Calculated properties

crystal; symmetry; method; ΔEf [eV per atom]
Y2Pd2Cu; Immm; r2SCAN; -0.7